Computed values

formula	space group	system	functional	remark	result	lab value
AgAlSiTe3Se	P1	-	MACE-MPA-0 (machine-learned potential)	-	V/N 30 Å3/atom	-
CuBi4Te7	P-3m1, trigonal	Ti substituting for Bi (Ti_Bi) (site 2 of 2), 1 in 12	TM	-	D(E) averaged from about 0.4 eV below to about 0.4 eV above E_F 0.517 states/eV per atom	-
W2Ir3Zn	P4/mmm, tetragonal	Cd substituting for Zn (Cd_Zn), 1 in 4	rev-vdW-DF2	doubtful: it includes the strain energy of another functional's geometry	energy of substitution 1.0 eV	-
ZrPt5As	P4/mmm, tetragonal	-	LDA	-	D(E) averaged from about 0.4 eV below to about 0.4 eV above E_F 0.417 states/eV per atom	-
rutile GeO2	P42/mnm	Pb substituting for Ge, 25% Pb	HSE06	-	calculated largest gap near E_F 2.489 eV; calculated energy gap between occupied and unoccupied states 2.489 eV	undoped GeO2 (rutile, P42/mnm): optical gap = 5.35 eV (direct-allowed transition)
ScPt2Zn	I-4m2	-	PBEsol	-	Debye temperature from elastic constants 272.7 K	-
Mg2Pd3Si	R-3m, rhombohedral	neutral Si vacancy (V_Si), 24-atom cell, from the pure elements	PET-MAD-S 1.6 (machine-learned potential)	-	defect formation enthalpy ΔH_f 2.1 eV	-
CrB-type NbB	Cmcm, orthorhombic	O substituting for B (O_B), 1 in 14	r²SCAN	-	D(E) averaged from about 0.4 eV below to about 0.4 eV above E_F 0.294 states/eV per atom	-